{"formula": "dried amorphous SiO₂ surface exposing strained Si sites (free OH density 1.4 nm⁻²)", "case": "aniline adsorbed, surface cell area 1.45 nm²", "xc": "rev-vdW-DF2//r2SCAN+rVV10", "remark": "not checked against measurements; one patch of a glass that a learned potential made; the slab has a lower form", "molecular adsorption energy (negative if bound) [eV]": -1.64}
{"formula": "gas-phase dissociation GaH2Et → GaHEt + H", "xc": "ωB97M-V//ωB97X-D3(BJ)", "remark": "not checked against measurements", "bond cleavage energy at 0 K [eV]": 3.40}
{"formula": "the aqueous cleavage of the Si-N bond of Si(NH2)3-NHCH3 (a cluster model of SiCN) by H3PO4", "case": "3 further explicit waters, etchant at 1 mol/L, an alternative to the lowest path found, associative path", "xc": "ωB97M-V/SMD//B3LYP-D4", "remark": "this method missed its lab check; ωB97M-V's Si-N barriers are far below those from measured etch rates", "Gibbs free energy of activation ΔG‡ at 25 °C for the greatest climb from the reactants or any previously reached minimum [kJ mol⁻¹]": 49.2}
{"formula": "gaseous ZnCl(OAc)", "case": "name: (acetato)chlorozinc", "xc": "B2GP-PLYP-D3(BJ)//ωB97X-D3(BJ)", "remark": "not checked against measurements", "vertical ionisation energy (VIE) [eV]": 10.80, "adiabatic ionization potential with rearrangement of the cation [eV]": 10.34, "EA (adiabatic) [eV]": 0.82, "anion vertical detachment energy [eV]": 2.11}